Hf5BN4 (I4/m), dilute As solute / r2SCAN / N-site substitutional solution enthalpy of As: 1.16 eV / enthalpy of solution of As substituting for N at the solubility limit: 3.19 eV / volume change per As atom substituting for N: 15.5 Å3
TiZr$_{2}$N$_{3}$ (Immm, #71), dilute limit of As doping / r2SCAN / N-site substitutional solution enthalpy of As: 1.96 eV / enthalpy of solution of As substituting for N at the solubility limit: 3.64 eV / volume change per As atom substituting for N: 15.7 Å3